With ωB97X-D3(BJ), we obtain for gaseous Ta(NtBu)Br2 (name: dibromo(tert-butylimido)tantalum) a Ta–N distance of 1.741 Å, a central atom–ligand distance d(Ta–Br) of 2.452 Å, a θ(Br–Ta–Br) of 134 degrees and a Br-Ta-N bond angle of 113 degrees.

With transition-state theory on rev-vdW-DF2//r2SCAN+rVV10, we obtain for the reaction O-H* + MoO2Br2 → O-MoO2Br* + HBr at a full inhibitor layer of acetic acid (bound by AcOH + OH* → C2H3O2* + H2O; 3.4 per nm²), less one molecule per cell, on a-SiO2 with an OH site density of 4.1 sites/nm² (lateral cell area 1.45 nm², under 10 Pa of gas) (remark: not checked against measurements; one patch of a glass that a learned potential made; the slab has a lower form; with estimated vibrations) an Arrhenius activation energy for reaction from the adsorbed state (400 °C) of 0.84 eV, a log10 of the first-order rate constant for reaction of the adsorbed species, in s⁻¹, at 400 °C of 6.9, a base-10 logarithm of the reverse rate coefficient in s⁻¹ at 400 °C of 9.6, an Arrhenius activation energy for desorption of the gaseous product at 400 °C of 0.24 eV, a log10 of the desorption rate constant of the gaseous product in s⁻¹ at 400 °C of 12.9 and a log10 of the reactive sticking coefficient at 400 °C of -6.1.

With transition-state theory on optB88-vdW//r2SCAN+rVV10, we obtain for tricarbonyl(2,3-dimethylbutadiene)ruthenium adsorbed on a full inhibitor layer of acetic acid (bound by AcOH → C2H3O2* + ½ H2; 6.7 per nm²) on bare copper(111) (lateral cell area 1.48 nm², under 10 Pa of gas) (remark: not checked against measurements; with estimated vibrations) a log10 of the equilibrium fractional coverage of the molecular (non-dissociated) precursor state at 250 °C, ignoring its reactions of -10.0.

Calculations on gaseous FeCp⁻ (quintet, anion of: (cyclopentadienyl)iron) with r2SCAN-D4//ωB97X-D3(BJ) (remark: the triplet is spin-contaminated, so the true gap may differ much) yield an electronic energy of the S = 1 state relative to the S = 2 state of 0.59 eV.

With RPBE, we obtain for indium arsenide (InAs) (F-43m) (under uniaxial tension along [111], all other stress components relaxed) (remark: the same calculation in r2SCAN missed its lab check) an ideal strength in tension (first peak of the true stress vs. strain curve) of 7.35 GPa.

Calculations on non-polar orthorhombic (Pbcn) HfO2 with Al on 12.5% of the cation sites and compensating vacancies on 3.12% of the O sites, with the dopants filling adjacent cation planes in turn, normal to the polar phase's c axis (unstrained Hf28Al4O62 supercell) with PBEsol (remark: not checked against measurements) yield a smallest pseudocubic lattice constant of 4.894 Å, an intermediate pseudocubic lattice parameter of 5.120 Å and a length of the longest pseudocubic cell edge of 5.623 Å.

With scalar-relativistic r2SCAN, we obtain for an isolated B⁰–Ti⁰ atom pair (lowest state found, a positive value means Ti is the positive end of the dipole) a μ at 1.4 Å separation of 5.69 D, a μ at 1.5 Å separation of 5.62 D and a μ at 1.6 Å separation of 5.16 D.

Calculations on defect complex of an oxygen vacancy and an added hydrogen atom near the a-HfO2/a-InGa3Zn2O8 heterointerface (a-HfO2 side of interface 1, d = 5.8 Å) with HSE06 (remark: one site in one model; one charge is only metastable; the passivant doesn't stay bonded at the defect; this method missed its lab check) yield a thermodynamic charge-state transition energy (+3/+1) measured from the valence band top of amorphous InGa3Zn2O8 of 3.45 eV.

Calculations on glide on (111) with slip vector 1/2[1-10] in zinc telluride (ZnTe) (F-43m) (shuffle plane, 3% compression along the slip-plane normal, work done against that constant stress included) with r2SCAN (remark: not checked against measurements) yield an unstable stacking fault energy γ_usf with in-plane relaxation also allowed of 661 mJ/m² and a u_max/u_slip on the γ-line, relaxed both normal to the plane and sideways of 0.5.

With HSE06, we obtain for HfO2:Dy (Pca2₁, 6.25% cation-site substitution, 1.56% of O sites vacant for charge balance) (fully relaxed, single Hf30Dy2O63 SQS) (remark: not checked against measurements) an average high-frequency dielectric constant ε_∞ of 4.37.

Calculations on the gas-phase ligand exchange Ti(CH3)Cl3 + BH3 → TiHCl3 + BH2CH3 with ωB97X-D3(BJ) yield an internuclear separation of the reacting Ti–C bond in the first reactant of 2.01 Å, a Mayer's bond order for the reacting titanium-carbon bond in the first-listed reactant of 1.20, a Hirshfeld partial charge on the Ti atom of the first reactant of 0.45 e, a d(B–H) of the reacting bond in the second reactant of 1.20 Å, a MBO of the reacting B–H bond in reactant 2 of 0.98 and a Hirshfeld charge at the B center of the second reactant of 0.18 e.

Calculations on grain boundary diffusion of Ni along the Σ5 (210)[001] symmetric tilt grain boundary in fcc Al with RPBE (remark: the same calculation in r2SCAN missed its lab check) yield an activation energy Q for diffusion parallel to [001], incl. any defect formation of 0.95 eV, an activation energy Q for diffusion parallel to [1-20], incl. any defect formation of 1.04 eV, an activation energy in the easiest direction minus the bulk value of -0.49 eV and a difference between grain-boundary and bulk activation energies plus segregation energy (lowest-barrier direction) of -1.33 eV.